First-principles data

| Crystal | Symmetry | System | Method | Result |
|---|---|---|---|---|
| MgZrO3 | P4mm, no. 99 | - | MACE-MPA-0+D3(BJ) (machine-learned potential) | atomic volume 14.6 Å³ per atom |
| AlMoCo10 | R-3, no. 148 | - | SevenNet-l3i5 (machine-learned potential) | polycrystalline shear modulus in the Voigt-Reuss-Hill approximation 67.19 GPa; VRH-averaged elastic modulus E 181.6 GPa; elastic constant C11 310.3 GPa; elastic constant C12 187.5 GPa; elastic constant C13 127.7 GPa; elastic constant C33 330.8 GPa |
| TiCoNiAl | P4/nmm | - | PET-OMat-S (machine-learned potential) | atomic volume 12.7 Å³ per atom |
| Mn3Al5 | Cmmm, no. 65 | (001)-plane biaxial strain: -0.75% | PBEsol | longest Mn–neighbour distance in the first coordination sphere 2.754 Å; lattice strain perpendicular to the (001) planes 0.611 % |